First-principles data

According to ωB97M-V//r²SCAN+rVV10, the reaction Al* + CO(g) → Al(CO)* at a top Al atom (originally bonded to 5 F) on α-AlF3(01-12) (CN = 5 site) (periodic surface cell, 1.92 nm² in area) (remark: not checked against measurements) has a ligand-uptake reaction energy of -0.90 eV.
According to HSE06-D3(BJ)//r²SCAN+rVV10, the reaction Si* + F* + HI(g) → SiI* + HF(g) at a top Si atom (originally bonded to 3 N and 1 F) on (0001) surface of β-Si3N4 covered with 6.0 F/nm² and 6.0 NH/nm² (periodic surface cell, 1.50 nm² in area) (remark: not checked against measurements) has a ligand-uptake reaction energy of 0.58 eV.
According to RPBE//r²SCAN+rVV10, the reaction Hf* + F* + Hdmae(g) → Hf(dmae)* + HF(g) (dmae = 2-dimethylaminoethoxide) at a top Hf atom (originally bonded to already come out onto the surface, 6.3 Å from its site, and has 6 F) on fluorinated m-HfO2(-111) with 18.3 F/nm² (rebuilt surface geometry, in-plane cell area 1.31 nm²) (remark: not checked against measurements; the surface has many rebuilt forms, and lower ones may exist; the surface is metastable, as it has a lower form) has a ligand-uptake reaction energy of 1.34 eV.
At the HSE06-D3(BJ)//r²SCAN+rVV10 level, the reaction Hf(CO)* + CO(g) → Hf(CO)2* at a top Hf atom (originally bonded to already come out onto the surface, 6.3 Å from its site, and has 6 F) on fluorinated m-HfO2(-111) with 18.3 F/nm² (rebuilt surface geometry, in-plane cell area 1.31 nm²) (remark: not checked against measurements; a state may be metastable; the surface has many rebuilt forms, and lower ones may exist; the surface is metastable, as it has a lower form) shows a ligand-uptake reaction energy of -0.51 eV.
At the ωB97M-V//r²SCAN+rVV10 level, the reaction AlBr* + F* + HBr(g) → AlBr2* + HF(g) at a top Al atom (originally bonded to 3 O and 3 F) on fluorinated α-Al2O3 (0001) surface with an F coverage of 15.3 nm⁻² (periodic surface cell, 1.37 nm² in area) (remark: not checked against measurements; a state may be metastable) shows a ligand-uptake reaction energy of 1.67 eV.
According to HSE06-D3(BJ)//r²SCAN+rVV10, the reaction Mg* + DME(g) → Mg(DME)* (DME = 1,2-dimethoxyethane) at a top Mg atom (originally bonded to 5 F) on (110) facet of MgF2 (periodic surface cell, 1.58 nm² in area) (remark: not checked against measurements) has a ligand-uptake reaction energy of -1.98 eV.
According to RPBE//r²SCAN+rVV10, the reaction Zn(NMe3)* + NMe3(g) → Zn(NMe3)2* at a top Zn atom (originally bonded to 4 F and 1 O) on fluorinated w-ZnO(10-10) (11.9 F/nm²) (periodic surface cell, 1.34 nm² in area) (remark: not checked against measurements; a state may be metastable; the surface is metastable, as it has a lower form) has a ligand-uptake reaction energy of 0.41 eV.
According to HSE06-D3(BJ)//r²SCAN+rVV10, the reaction Sc* + CO(g) → Sc(CO)* at a top Sc atom (originally bonded to 5 F) on 5-coordinated surface site of ScF3 (100) (periodic surface cell, 1.62 nm² in area) (remark: not checked against measurements) has a ligand-uptake reaction energy of -0.64 eV.
According to HSE06-D3(BJ)//r²SCAN+rVV10, the reaction Ga(CH3)2* + F* + CH4(g) → Ga(CH3)3* + HF(g) at a top Ga atom (originally bonded to 5 F) on amorphous GaF3 (1.39 nm² cell) (remark: not checked against measurements; a state may be metastable; one site of one small amorphous model) has a ligand-uptake reaction energy of 1.45 eV.
At the ωB97M-V//r²SCAN+rVV10 level, the reaction ZrBr3* + F* + HBr(g) → ZrBr4* + HF(g) at a top Zr atom (originally bonded to 6 F) on β-ZrF4 (100) facet (periodic surface cell, 1.54 nm² in area) (remark: not checked against measurements; a state may be metastable) shows a ligand-uptake reaction energy of 1.00 eV.
According to HSE06-D3(BJ)//r²SCAN+rVV10, the reaction Sc(acac)2* + Hacac(g) → Sc(acac)3* + H* (on O) at a top Sc atom (originally bonded to 5 O) on Sc2O3 (bixbyite), (111) surface, no adsorbates (periodic surface cell, 1.67 nm² in area) (remark: not checked against measurements; a state may be metastable; the last uptake includes an O atom's return to its site) has a ligand-uptake reaction energy of -0.85 eV.
According to rev-vdW-DF2//r²SCAN+rVV10, the reaction Hf* + TMEDA(g) → Hf(TMEDA)* (TMEDA = tetramethylethylenediamine) at a top Hf atom (originally bonded to 6 F) on (100) facet of HfF4 (periodic surface cell, 1.52 nm² in area) (remark: not checked against measurements) has a ligand-uptake reaction energy of -1.48 eV.
At the RPBE//r²SCAN+rVV10 level, the reaction Mg(py)* + pyridine(g) → Mg(py)2* (py = pyridine) at a top Mg atom (originally bonded to 5 Cl) on MgCl2(10-14) (1.56 nm² cell) (remark: not checked against measurements; a state may be metastable) shows a ligand-uptake reaction energy of 0.42 eV.
At the ωB97M-V//r²SCAN+rVV10 level, the reaction Li* + NH3(g) → Li(NH3)* at a top Li atom (originally bonded to 5 F) on LiF(100) (1.18 nm² cell) (remark: not checked against measurements) shows a ligand-uptake reaction energy of -0.37 eV.
According to RPBE//r²SCAN+rVV10, the reaction TiCl* + F* + HCl(g) → TiCl2* + HF(g) at a top Ti atom (originally bonded to 4 O and 2 F) on fluorinated anatase TiO2(101) surface bearing 10.3 F per nm² (periodic surface cell, 1.16 nm² in area) (remark: not checked against measurements; a state may be metastable) has a ligand-uptake reaction energy of 0.57 eV.
According to HSE06-D3(BJ)//r²SCAN+rVV10, the reaction Zr* + F* + HI(g) → ZrI* + HF(g) at a top Zr atom (originally bonded to 6 F) on β-ZrF4 (-111) facet (periodic surface cell, 1.80 nm² in area) (remark: not checked against measurements) has a ligand-uptake reaction energy of 0.26 eV.
According to rev-vdW-DF2//r²SCAN+rVV10, the reaction Al(acac)* + F* + Hacac(g) → Al(acac)2* + HF(g) at a top Al atom (originally bonded to 4 F and 2 O) on a-AlOF (rebuilt surface geometry, in-plane cell area 1.39 nm²) (remark: not checked against measurements; a state may be metastable; one site of one small amorphous model) has a ligand-uptake reaction energy of 0.54 eV.
According to rev-vdW-DF2//r²SCAN+rVV10, the reaction Mn(py)* + pyridine(g) → Mn(py)2* (py = pyridine) at a top Mn atom (originally bonded to 5 Cl) on (10-14) facet of MnCl2 (periodic surface cell, 1.58 nm² in area) (remark: not checked against measurements; a state may be metastable) has a ligand-uptake reaction energy of -0.49 eV.
At the r²SCAN+rVV10 level, the reaction Si* + F* + HNMe2(g) → Si(NMe2)* + HF(g) at a top Si atom (originally bonded to 3 O and 1 F) on alpha-cristobalite SiO2 (101) surface bearing 4.9 F per square nanometre (periodic surface cell, 1.63 nm² in area) (remark: not checked against measurements) shows a ligand-uptake reaction energy of 0.69 eV.
According to rev-vdW-DF2//r²SCAN+rVV10, the reaction Zr* + F* + H(Me2amd)(g) → Zr(Me2amd)* + HF(g) (Me2amd = N,N'-dimethylacetamidinate) at a top Zr atom (originally bonded to already come out onto the surface, 6.4 Å from its site, and has 6 F) on fluorinated m-ZrO2(-111) with 18.0 F/nm² (rebuilt surface geometry, in-plane cell area 1.33 nm²) (remark: not checked against measurements; includes a rearrangement of the surface; the surface has many rebuilt forms, and lower ones may exist; the surface is metastable, as it has a lower form) has a ligand-uptake reaction energy of -0.04 eV.
According to rev-vdW-DF2//r²SCAN+rVV10, the reaction Ga(hfac)* + Hhfac(g) → Ga(hfac)2* + H* (on O) at a top Ga atom (originally bonded to 3 O) on clean β-Ga2O3(010) surface (periodic surface cell, 1.37 nm² in area) (remark: not checked against measurements; a state may be metastable; crowded by its periodic images; the surface is metastable, as it has a lower form) has a ligand-uptake reaction energy of -2.35 eV.
According to HSE06-D3(BJ)//r²SCAN+rVV10, the reaction LaI* + F* + SiI4(g) → LaI2* + SiFI3(g) at a top La atom (originally bonded to 9 F) on (0001) facet of LaF3 (periodic surface cell, 1.33 nm² in area) (remark: not checked against measurements) has a ligand-uptake reaction energy of -0.80 eV.
At the HSE06-D3(BJ)//r²SCAN+rVV10 level, the reaction In(SCH3)2* + CH3SH(g) → In(SCH3)3* + H* (on O) at a top In atom (originally bonded to 5 O) on In2O3 (bixbyite), (111) surface, no adsorbates (periodic surface cell, 1.78 nm² in area) (remark: not checked against measurements; a state may be metastable) shows a ligand-uptake reaction energy of -1.34 eV.
At the r²SCAN+rVV10 level, the reaction Ba* + F* + Al(CH3)3(g) → Ba(CH3)* + AlF(CH3)2(g) at a top Ba atom (originally bonded to 7 F) on (111) facet of BaF2 (periodic surface cell, 1.48 nm² in area) (remark: not checked against measurements) shows a ligand-uptake reaction energy of 1.01 eV.
According to RPBE//r²SCAN+rVV10, the reaction Ni* + CO(g) → Ni(CO)* at a top Ni atom (originally bonded to 5 Cl) on (10-14) facet of NiCl2 (periodic surface cell, 1.44 nm² in area) (remark: not checked against measurements) has a ligand-uptake reaction energy of -0.38 eV.
According to RPBE//r²SCAN+rVV10, the reaction Sr* + F* + CH4(g) → Sr(CH3)* + HF(g) at a top Sr atom (originally bonded to 7 F) on (111) facet of SrF2 (periodic surface cell, 1.29 nm² in area) (remark: not checked against measurements) has a ligand-uptake reaction energy of 3.22 eV.
According to rev-vdW-DF2//r²SCAN+rVV10, the reaction Mo(acac)* + Hacac(g) → Mo(acac)2* + 0.5 H2(g) at the added Mo atom (originally bonded to 4 Mo) on Mo(110) with an adatom (1.75 nm² cell) (remark: not checked against measurements; a state may be metastable) has a ligand-uptake reaction energy of -3.91 eV.
At the r²SCAN+rVV10 level, the reaction Co(CO)* + CO(g) → Co(CO)2* at a top Co atom (originally bonded to 5 Cl) on (10-14) facet of CoCl2 (periodic surface cell, 1.49 nm² in area) (remark: not checked against measurements; another spin state is close in energy) shows a ligand-uptake reaction energy of -0.14 eV.
According to RPBE//r²SCAN+rVV10, the reaction Zn(CH3)* + F* + CH4(g) → Zn(CH3)2* + HF(g) at the added Zn atom (originally bonded to 5 F) on ZnF2(110) with an extra ZnF2 formula unit (periodic surface cell, 1.65 nm² in area) (remark: not checked against measurements; a state may be metastable) has a ligand-uptake reaction energy of 2.38 eV.
According to HSE06-D3(BJ)//r²SCAN+rVV10, the reaction Cu* + Hhfac(g) → Cu(hfac)* + H* (on O) at a top Cu atom (originally bonded to 1 O) on Cu2O (111) surface, no adsorbates (periodic surface cell, 1.24 nm² in area) (remark: not checked against measurements) has a ligand-uptake reaction energy of -1.58 eV.